DFT results

With r2SCAN meta-GGA, we obtain for L12 HfAl$_{3}$ [Pm$\bar{3}$m] a crystal density of 6.43 g cm⁻³, a decomposition energy ΔE$_{d}$ (compound minus competing phases) of 30 meV/atom, a cohesive energy of 4.69 eV/atom and a total DOS at the Fermi energy of 0.41 per eV per atom. Experiment gives HfAl3 (I4/mmm) a density of 6.31 g/cm³ (X-ray).
Calculations on orthorhombic Mo$_{2}$C(101) on top of tetragonal HfO$_{2}$(101) with r²SCAN+rVV10 (remark: this method failed a lab check: work of separation) yield an interface separation energy of 1.88 J m⁻².
With r2SCAN meta-GGA, we obtain for monoclinic BiScO$_{3}$ a r²SCAN adhesion energy per unit area on silver (001) of 0.26 J m⁻², a r2SCAN interface energy with Ag(001) of 1.49 J m⁻² and a r2SCAN wetting ratio with Ag(001) of 0.13.
With r²SCAN+rVV10 with HSE06 band edges, we obtain for cubic PbS(110)/tetragonal ZnSnAs$_{2}$(110), fit 2 a ΔE$_{v}$ (PbS relative to ZnSnAs$_{2}$) of -0.172 eV and a ΔE$_{c}$ (PbS relative to ZnSnAs$_{2}$) of -0.372 eV.
Calculations on X$_{1}$-La$_{2}$SiO$_{5}$(010) on top of zinc-blende ZnTe(110) with r²SCAN+rVV10 yield an interface separation energy of 0.637 J m⁻², a shortest film–substrate distance of 1.89 Å and an interfacial dipole energy of -0.314 eV.
With r²SCAN+rVV10 with HSE06 band edges, we obtain for rhombohedral Bi$_{2}$Se$_{3}$(0001)/c-BN(110) a ΔE$_{v}$ (Bi$_{2}$Se$_{3}$ relative to BN) of 1.94 eV and a ΔE$_{c}$ (Bi$_{2}$Se$_{3}$ relative to BN) of -3.63 eV.
With r²SCAN+rVV10, we obtain for hexagonal GaN(10$\bar{1}$0) on top of CaFe2O4-type SrIn$_{2}$O$_{4}$(101) an interface separation energy of 1.59 J m⁻², a shortest film–substrate distance of 1.90 Å and an interfacial dipole energy of 0.930 eV.
Calculations on Fm-3m NdTe(100) on Fm-3m MgO(100) with r²SCAN+rVV10 (remark: this method failed a lab check: work of separation) yield an interface separation energy of 0.392 J m⁻².
With r²SCAN+rVV10, we obtain for fcc Cu(110) on top of cubic PtAl(110), fit 3 an interface separation energy of 3.50 J m⁻², a shortest film–substrate distance of 2.48 Å and a work function difference (Cu minus PtAl) of -0.385 eV.
Calculations on Ba3MgTaNbO9 [P3m1] with r2SCAN meta-GGA yield a bulk modulus of 144 GPa.
Calculations on the 2D heterostructure MgAl$_{2}$Se$_{4}$/WTeS with r²SCAN+rVV10 yield an E$_{b}$ of 14.5 meV/Å², an interlayer spacing of 3.49 Å and an interface dipole potential step of -0.106 eV.
Calculations on Ca2CuAl4Ge2 [I4/mmm] with r2SCAN meta-GGA yield a r²SCAN adhesion energy per unit area on aluminum (111) of 0.93 J m⁻², a r2SCAN interface energy with Al(111) of 0.53 J m⁻² and a r2SCAN wetting ratio with Al(111) of 0.494.
Calculations on trigonal MgAl$_{2}$C$_{2}$(0001)/spinel ZnCr$_{2}$O$_{4}$(111) with r²SCAN+rVV10 with HSE06 band edges yield a ΔE$_{v}$ (MgAl$_{2}$C$_{2}$ relative to ZnCr$_{2}$O$_{4}$) of 1.48 eV and a ΔE$_{c}$ (MgAl$_{2}$C$_{2}$ relative to ZnCr$_{2}$O$_{4}$) of -0.247 eV.
Calculations on tetragonal CuGaS$_{2}$(110)/tetragonal Rb$_{2}$CaH$_{4}$(001) with r²SCAN+rVV10 with HSE06 band edges yield a ΔE$_{v}$ (CuGaS$_{2}$ relative to Rb$_{2}$CaH$_{4}$) of 0.198 eV and a ΔE$_{c}$ (CuGaS$_{2}$ relative to Rb$_{2}$CaH$_{4}$) of -2.05 eV.
With r²SCAN+rVV10, we obtain for hexagonal MgB$_{2}$(0001) on top of monoclinic Bi$_{2}$In$_{4}$S$_{9}$(001) a shortest film–substrate distance of 2.31 Å and an interfacial dipole energy of 1.84 eV.
With r²SCAN+rVV10, we obtain for bcc Nb(110) on top of rhombohedral B$_{6}$As(01$\bar{1}$2) a shortest film–substrate distance of 2.26 Å and an interfacial dipole energy of 0.367 eV.